Calculated properties

formula	space group	system	theory	remark	result
HfMn2Ga5	I4/mmm	no spin	vdW-DF-cx	-	DOS within ~0.4 eV of E_F 1.102 states/eV per atom
Cr2Pd3Pt3	Fmmm, orthorhombic	spin-unpolarized	DFT-LDA	-	DOS within ~0.4 eV of E_F 1.769 states/eV per atom
Hf2TaCo9	R-3m, rhombohedral	+2.25% isotropic strain within the (0001) plane	DFT (PBEsol)	-	DOS within ~0.4 eV of E_F 1.495 states/eV per atom; energy relative to the unstrained structure 17.13 meV atom⁻¹; average in-plane stress (tensile positive) 9.622 GPa
W2IrRh3Al2	Fmm2, orthorhombic	-	SCAN	-	DOS within ~0.4 eV of E_F 0.295 states/eV per atom
Ru2CuAl2Ga	I4/mmm, tetragonal	keeping the Fe2CuAl2Ga lattice	DFT (PBEsol)	-	DOS within ~0.4 eV of E_F 0.418 states/eV per atom
W2Fe6SiGe3	I4mm, tetragonal	-2.4% isotropic strain within the (001) plane	DFT (PBEsol)	-	DOS within ~0.4 eV of E_F 0.708 states/eV per atom; energy relative to the unstrained structure 18.46 meV atom⁻¹; average in-plane stress (tensile positive) -10.31 GPa
AlGa3Sn4Te4	Pm	-	BEEF-vdW	-	DOS within ~0.4 eV of E_F 0.122 states/eV per atom
α-scandium	-	-	HSE06 hybrid DFT	-	DOS within ~0.4 eV of E_F 1.322 states/eV per atom
Hf2SnV2S10	P-3m1	on the lattice of Hf2SnV2Se10	DFT (PBEsol)	-	DOS within ~0.4 eV of E_F 0.418 states/eV per atom; spin polarisation in the vicinity of the Fermi level 82.85 %; maximum local spin moment 1.594 μ_B
Pt3CuZn4	Cmcm	-	BEEF-vdW	-	DOS within ~0.4 eV of E_F 0.260 states/eV per atom
CrPt2Cd	P4/mmm, tetragonal	-	HSE06 hybrid DFT	doubtful: the run may have ended in a false, metastable or unconverged electronic or spin state	DOS within ~0.4 eV of E_F 0.498 states/eV per atom; maximum local spin moment 3.313 μ_B
Zr4S2Se5Te	P3m1, trigonal	-	r2SCAN+rVV10	-	DOS within ~0.4 eV of E_F 0.203 states/eV per atom
Sn5Se6	R-3m, rhombohedral	+1% isotropic strain within the (0001) plane	r2SCAN+rVV10	-	DOS within ~0.4 eV of E_F 0.411 states/eV per atom; energy relative to the unstrained structure 1.177 meV atom⁻¹; average in-plane stress (tensile positive) 0.676 GPa
Ta4CrW3N4	I4mm, tetragonal	under biaxial strain of +3% in the (001) plane, other dimensions fixed	DFT (PBEsol)	-	DOS within ~0.4 eV of E_F 0.339 states/eV per atom; energy relative to the unstrained structure 51.58 meV atom⁻¹; average in-plane stress (tensile positive) 21.44 GPa
Zn2V3MnO8	R-3m	+0.75% biaxial strain in the (0001) plane	BEEF-vdW	-	DOS within ~0.4 eV of E_F 0.558 states/eV per atom; spin polarisation in the vicinity of the Fermi level 89.45 %; maximum local spin moment 3.894 μ_B
Y3Li4Ge4	Immm, orthorhombic	-	HISS	-	DOS within ~0.4 eV of E_F 0.182 states/eV per atom
RhIn3	Pnma, orthorhombic	pressure: 4 GPa	OFR2	-	DOS within ~0.4 eV of E_F 0.399 states/eV per atom
Hf3Si	I-4	-	DFT (PBEsol)	-	DOS within ~0.4 eV of E_F 0.868 states/eV per atom
La2PdAuAg4	P1	-	SOGGA	-	DOS within ~0.4 eV of E_F 0.389 states/eV per atom
Co4CuSe8	F-43m	+2.4% uniaxial strain along [001]	HSE06 hybrid DFT	-	DOS within ~0.4 eV of E_F 0.310 states/eV per atom
Pd6HfGe4	P-6m2	on the lattice of Ni6HfGe4	vdW-DF2	-	DOS within ~0.4 eV of E_F 0.382 states/eV per atom
Ti4GaC3	P63/mmc	-1% biaxial strain in the (0001) plane	DFT (PBEsol)	-	DOS within ~0.4 eV of E_F 0.267 states/eV per atom; energy relative to the unstrained structure 3.429 meV atom⁻¹; average in-plane stress (tensile positive) -4.724 GPa
WV3S2Se6	P3m1, trigonal	-	r2SCAN+SOC	-	DOS within ~0.4 eV of E_F 0.248 states/eV per atom; maximum local spin moment 1.098 μ_B; maximum magnitude of the site-projected orbital moment 0.009 μ_B
Pb2MnGa2O6	R-3m, rhombohedral	pressure: 5 GPa	TASK	-	DOS within ~0.4 eV of E_F 0.219 states/eV per atom; spin polarisation in the vicinity of the Fermi level 73.22 %; maximum local spin moment 4.386 μ_B